HSE06 on r2SCAN geometries gives an O atom (bonded to 1 Ga and 3 Zn; 2.91 Å from the defect) at an O vacancy holding one H (charge +1; as H on metal; the missing O was bonded to 1 In and 2 Zn; nearest metals Zn at 1.5 Å, Zn at 1.6 Å, In at 2.5 Å, Ga at 2.9 Å and Zn at 3.4 Å) in amorphous InGaZnO4 of low density (5.53 g/cm³) (remark: such values missed their lab check; a learned potential made the glass) a quadrupole coupling C_Q of ¹⁷O of 1.64 MHz.